compound & space group & functional & formation energy from the elements [eV per atom] & measured \\
\hline
sodium phosphide & Pmmn & DFT (r2SCAN) & -0.42 & Na3P (Na3As type, P63/mmc): formation enthalpy -32 kcal/mol \\
Zr$_2$CH$_2$ & P-3m1 & optB86b-vdW & -0.88 & - \\
Zn$_2$GaPN$_4$ & Pmn2$_1$ & hybrid DFT (HSE06) & -0.50 & - \\
BaPbV$_2$O$_7$ & P2$_1$ & r2SCAN+rVV10 & -2.65 & - \\
hexagonal tricopper arsenide & P6$_3$cm & DFT (r2SCAN) & 0.07 & Cu3As (phase not stated): formation enthalpy -2.8 kcal/mol, or -0.0304 eV/atom (298 K) \\
Li$_2$SrS$_2$ & Pnma & HSE06+D3 & -1.88 & - \\
LiCuGa$_2$ & Fm-3m & r2SCAN+rVV10 & -0.19 & - \\
Ca2Pr4Zn3 & I4/mmm & DFT (r2SCAN) & -0.21 & - \\
CdZnSiSe4 & I-4 & HSEsol & -0.67 & - \\
Ti$_2$Nb$_3$W$_5$Si$_8$N$_{22}$ & P-6m2 & DFT (r2SCAN) & -1.16 & - \\
InAl$_2$F$_9$ & P321 & DFT (r2SCAN) & -3.49 & - \\
disilicon carbide & P4$_2$/ncm & DFT (r2SCAN) & 0.03 & - \\
Na$_5$AgP$_6$O$_{18}$ & P1 & r2SCAN+rVV10 & -2.32 & - \\
In$_6$HfS$_8$ & Fm-3m & r2SCAN+rVV10 & -0.79 & - \\
HgCdTe$_2$ & R3m & DFT (r2SCAN) & -0.38 & - \\
Nb$_{12}$AlSnSb$_2$ & Fm-3 & DFT (r2SCAN) & -0.29 & - \\